diffusion of zirconium along the Σ3 (112)[1-10] symmetrical tilt grain boundary in body-centered cubic molybdenum / DFT (PBEsol) (remark: the same calculation in r2SCAN missed its lab check) / energy of the segregated solute minus that at its most stable site in bulk Mo -0.02 eV